{"compound": "MoWNb₂", "system": "slab cut parallel to the (110) plane, ca. 9 Å thick, outermost molybdenum exchanged for tantalum", "method": "DFT-PBEsol", "density of states within about 0.2 eV of the Fermi energy [states/eV per atom]": 0.887}
{"compound": "Ti5Ru3", "space_group": "P4/mmm", "system": "(110) surface, 4.3 Å film", "method": "DFT-PBEsol", "surface energy σ [J m⁻²]": 2.42}
{"compound": "TiVO4", "space_group": "P21/m", "system": "(010) surface, 11.0 Å film", "method": "hybrid DFT (HSE06)", "net spin moment [μ_B/atom]": 0.17}
{"compound": "SnNa₂I₃Cl", "space_group": "Amm2", "method": "DFT (r2SCAN)", "computed VBM–CBM gap [eV]": 2.46}
{"compound": "orthorhombic BaGeO₃ (100)", "system": "d_slab = 6.8 Å", "method": "HSE12", "CBM depth below vacuum [eV]": 1.12}
{"compound": "MoZnF₆ (11-20)", "space_group": "R-3", "system": "d_slab = 5.2 Å", "method": "HSE12s", "net spin moment [μ_B/atom]": 0.25}
{"compound": "PuOF (100)", "space_group": "P4/nmm", "system": "d_slab = 5.9 Å", "method": "DFT (r2SCAN)", "computed VBM–CBM gap [eV]": 0.19}
{"compound": "PtPd4Se8", "space_group": "R-3m", "system": "neutral Pd vacancy (site 2 of 2), 52-atom cell", "method": "DFT (r2SCAN)", "mean radial shift ⟨Δr⟩ of the defect's first neighbours (negative if inward) [angstrom]": 0.276, "greatest distance moved by any host atom [angstrom]": 0.403}
{"compound": "Tl₂LaAcSe₄", "space_group": "P2/m", "method": "DFT (r2SCAN)", "orientationally averaged effective hole mass (harmonic average) [m0]": 0.354, "G_VRH [GPa]": 19.51, "modulus of elasticity (Hill average) [GPa]": 49.76, "VRH Poisson's ratio": 0.276, "aggregate compressional wave velocity VP [km/s]": 3.052, "transverse sound velocity vt of the polycrystalline aggregate [km/s]": 1.699}
{"compound": "Ti2VSn", "space_group": "P4/mmm", "system": "(110) surface, 11.7 Å film", "method": "hybrid DFT (HSE06)", "density of states within about 0.2 eV of the Fermi energy [states/eV per atom]": 0.699}
{"compound": "AuV₈", "space_group": "I4/mmm", "method": "r2SCAN+D3(BJ)-ATM", "V/N [Å³/atom]": 13.5}
{"compound": "Ga₃InP₄", "space_group": "P-4m2", "system": "neutral gallium-on-indium antisite defect, 32-atom supercell, referenced to the pure elements", "method": "DFT-PBEsol", "ΔEf [eV]": -0.46}
{"compound": "HfZrSnS6", "space_group": "R3", "system": "sheet, 1 layer", "method": "r2SCAN+D3(BJ)+SOC", "cleaving energy [J m⁻²]": 0.30}
{"compound": "Fe₁₁Si₅", "space_group": "Pm-3m", "system": "iron-site germanium (next to 8 Fe), substituted fraction x = 1/22", "method": "DFT (r2SCAN)", "remark": "doubtful: it includes the strain energy of another functional's geometry", "substitution energy [eV]": 0.76}
{"compound": "WLa₂O₆", "space_group": "Pmn2₁", "measured": "WLa2O6 (phase not stated): formation enthalpy = -2807 kJ/mol", "method": "DFT (r2SCAN)", "formation energy per atom [eV per atom]": -3.27}
{"compound": "Ba2Sr2P2O", "space_group": "I4/mmm", "system": "(100) surface, 12.1 Å film", "method": "SG4", "remark": "doubtful: it includes the strain energy of another functional's geometry", "surface energy σ [J m⁻²]": 0.78}
{"compound": "Zn₂HgSe₂Te (11-20)", "space_group": "P3m1", "system": "d_slab = 8.4 Å", "method": "MS0", "remark": "doubtful: it includes the strain energy of another functional's geometry", "surface energy σ [J m⁻²]": 0.22}
{"compound": "Mn₂GaLiO₆", "space_group": "R3", "system": "oxygen-site nitrogen (site 1 of 2), N doping level: 16.7%", "method": "DFT-PBEsol", "total magnetic moment per cell [Bohr magnetons]": 5, "maximum site-projected spin moment [Bohr magnetons]": 2.393}
{"compound": "MnBa₂Si₃", "space_group": "Fmmm", "method": "DFT (r2SCAN)", "net spin moment [μ_B/atom]": 0.70}
{"compound": "K2CuCoH6", "space_group": "P-3m1", "system": "(11-20) surface, 5.6 Å film", "method": "DFT (LDA)", "ionization energy [eV]": 3.33}
{"compound": "Co₂IrTi₃", "space_group": "P-3m1", "method": "HSEsol", "density of states within about 0.4 eV of the Fermi energy [states/eV per atom]": 0.385, "spin polarization ratio near the Fermi energy [%]": 61.22, "maximum site-projected spin moment [Bohr magnetons]": 1.809}
{"compound": "Al₂NiLu (001)", "space_group": "Cmcm", "system": "d_slab = 10.2 Å", "method": "DFT-PBEsol", "computed VBM–CBM gap [eV]": 0.00}
{"compound": "CaLiAs", "space_group": "P4/nmm", "system": "neutral calcium-on-lithium antisite defect, 24-atom supercell", "method": "DFT-PBEsol", "mean radial shift ⟨Δr⟩ of the defect's first neighbours (negative if inward) [angstrom]": 0.096, "greatest distance moved by any host atom [angstrom]": 0.115}
{"compound": "Zr5Fe4Rh", "space_group": "P4/mmm", "method": "DFT-PBEsol", "formation energy per atom [eV per atom]": -0.34}